Relaxed structures from a DFT study of a recoiling W atom in WS2; 2H polytype, bonded to 6 S, 150-atom cell at 0 K, at r2SCAN+rVV10's lattice, away from that neighbour, 42° from pointing at a bonded neighbour, 47° from the c axis, on a line that passes 1.3 Å from the S atom 3.8 Å ahead

They can include metastable forms, forms that only their symmetry keeps from distorting, and reference structures, such as a clean host or a free molecule. Many lattices were held, and may come from another functional. Learned potentials proposed many of the starting structures, and made any amorphous part.

A supercell after a recoil (100 S and 50 W atoms), relaxed in r2SCAN:
150
Lattice="6.3462 5.4959 -12.4532 1.5865 8.2439 12.4532 15.8654 0 0" pbc="T T T"
S 17.531 6.44 -10.806
S 20.705 6.408 -10.776
S 14.374 6.459 -10.787
S 11.217 6.475 -10.746
S 8.027 6.525 -10.54
W 17.536 4.607 -9.251
W 20.703 4.597 -9.26
W 8.041 4.55 -9.188
W 11.204 4.635 -9.194
W 14.386 4.628 -9.226
W 19.15 7.28 -9.246
W 12.821 7.392 -9.212
W 15.968 7.371 -9.24
W 9.603 7.462 -9.164
S 6.391 3.598 -7.692
S 12.809 3.716 -7.656
S 15.972 3.705 -7.673
S 19.125 3.677 -7.698
S 17.528 6.431 -7.687
S 20.635 6.403 -7.687
S 11.212 6.491 -7.651
S 14.397 6.459 -7.664
S 9.646 3.664 -7.648
S 7.578 6.049 -7.433
W 8.28 7.989 -6.905
S 4.855 4.63 -4.553
S 8.025 4.616 -4.556
S 11.21 4.619 -4.587
S 14.392 4.63 -4.569
S 17.559 4.633 -4.552
S 6.434 7.407 -4.558
S 9.554 7.422 -4.629
S 12.811 7.395 -4.589
S 15.977 7.386 -4.564
S 19.137 7.383 -4.558
S 14.389 10.141 -4.56
S 17.562 10.134 -4.556
S 11.224 10.157 -4.555
S 20.724 10.142 -4.548
S 8.032 10.154 -4.546
W 11.21 6.468 -3.058
W 3.274 3.721 -2.983
W 6.445 3.718 -2.99
W 9.625 3.723 -3.007
W 12.799 3.721 -3.012
W 15.97 3.722 -2.993
W 4.854 6.466 -2.997
W 8.018 6.461 -3.016
W 14.383 6.467 -3.017
W 17.554 6.466 -2.995
W 6.448 9.226 -2.989
W 9.624 9.234 -3.011
W 12.799 9.215 -3.008
W 15.972 9.216 -3
W 19.143 9.214 -2.992
S 11.213 4.66 -1.467
S 9.627 7.379 -1.491
S 12.78 7.371 -1.47
S 3.276 1.894 -1.413
S 6.453 1.891 -1.425
S 9.627 1.898 -1.437
S 12.794 1.901 -1.433
S 15.966 1.899 -1.418
S 4.863 4.641 -1.427
S 8.04 4.641 -1.442
S 14.377 4.644 -1.444
S 17.548 4.639 -1.425
S 6.451 7.382 -1.442
S 15.959 7.381 -1.443
S 19.14 7.381 -1.433
S 8.046 10.136 -1.434
S 11.213 10.127 -1.44
S 14.382 10.125 -1.44
S 17.554 10.129 -1.435
S 20.727 10.134 -1.428
S 9.687 3.704 1.647
S 4.895 6.468 1.632
S 8.094 6.452 1.62
S 6.468 9.208 1.602
S 9.676 9.196 1.627
S 19.143 9.214 1.634
S 20.708 11.935 1.633
S 17.536 11.951 1.645
S 3.286 3.745 1.749
S 6.494 3.704 1.651
S 12.913 3.682 1.695
S 11.276 6.434 1.652
S 14.43 6.437 1.704
S 17.583 6.465 1.683
S 12.832 9.199 1.66
S 15.976 9.208 1.666
S 8.049 11.965 1.653
S 11.235 11.972 1.673
S 14.37 11.971 1.685
S 16.054 3.652 1.928
W 8.097 4.631 3.196
W 11.276 4.606 3.218
W 4.956 4.667 3.218
W 6.501 7.39 3.168
W 9.673 7.363 3.19
W 12.827 7.375 3.232
W 16.012 7.395 3.248
W 19.173 7.41 3.212
W 8.055 10.094 3.17
W 11.242 10.114 3.214
W 14.397 10.13 3.23
W 17.564 10.131 3.211
W 20.739 10.112 3.182
W 14.47 4.629 3.263
W 17.639 4.742 3.348
S 8.082 6.47 4.743
S 6.474 9.198 4.735
S 9.645 9.186 4.748
S 6.541 3.738 4.779
S 9.673 3.709 4.767
S 12.862 3.656 4.768
S 11.24 6.444 4.772
S 4.948 6.535 4.753
S 14.413 6.482 4.801
S 17.615 6.592 4.844
S 12.816 9.205 4.786
S 15.988 9.235 4.791
S 19.172 9.234 4.764
S 3.491 4.071 4.983
S 16.083 3.91 5.055
S 3.283 7.401 7.913
S 6.451 7.394 7.908
S 9.624 7.386 7.902
S 12.8 7.384 7.902
S 15.971 7.394 7.909
S 4.864 10.132 7.913
S 8.031 10.126 7.907
S 11.209 10.124 7.898
S 14.388 10.124 7.897
S 17.561 10.13 7.908
W 1.694 6.485 9.47
W 4.866 6.477 9.47
W 8.038 6.47 9.463
W 11.212 6.468 9.461
W 14.386 6.473 9.467
W 3.278 9.224 9.477
W 6.449 9.219 9.474
W 9.623 9.217 9.464
W 12.799 9.217 9.46
W 15.971 9.222 9.47
S 3.28 7.392 11.038
S 6.454 7.384 11.031
S 9.625 7.384 11.023
S 12.797 7.389 11.023
S 15.97 7.393 11.033
